Calculated properties

Q: What does PBEsol give for MgZrPdCu (F-43m, no. 216)?
A: The density of states N(E) averaged over approximately EF ± 0.4 eV is 0.659 states/eV per atom.

Task: estimate the PBEsol result for Pd3CuGa2 (P4/mmm, no. 123).
Answer: density of states N(E) averaged over approximately EF ± 0.4 eV 0.360 states/eV per atom

Q: What does HSE06 give for In6Al2N5P3 (Cm, no. 8)?
A: The density of states N(E) averaged over approximately EF ± 0.4 eV is 0.022 states/eV per atom.

Task: estimate the HSEsol result for a Ta_Hf center in Hf2ZrIr9 (P4/mmm, no. 123) (substituted fraction x = 1/4).
Answer: density of states N(E) averaged over approximately EF ± 0.4 eV 0.438 states/eV per atom

Q: What does r2SCAN give for a Ga_Al center in Pt5AlSi (P4/mmm, no. 123) (substituted fraction x = 1/4)?
A: The density of states N(E) averaged over approximately EF ± 0.4 eV is 0.428 states/eV per atom.

Task: estimate the HSE06 result for a Cr_Mn center in TaMn4Rh (F-43m, no. 216) (substituted fraction x = 1/16) (remark: doubtful: the average over energy may be far from the value at the Fermi level itself, and can even change the other way).
Answer: density of states N(E) averaged over approximately EF ± 0.4 eV 0.602 states/eV per atom

Q: What does BEEF-vdW give for Fe3Co5Ni2 (Cm, no. 8)?
A: The density of states N(E) averaged over approximately EF ± 0.4 eV is 1.086 states/eV per atom, the spin polarisation in the vicinity of the Fermi level is -51.51 % and the maximum local spin moment is 2.455 Bohr magnetons.

Task: estimate the HSE06 result for a neutral V_Ru center (next to 4 Nb and 4 Ti) in Ti3TaNb2Ru6 (P-3m1, no. 164) (36 atoms per supercell).
Answer: density of states N(E) averaged over approximately EF ± 0.4 eV 0.436 states/eV per atom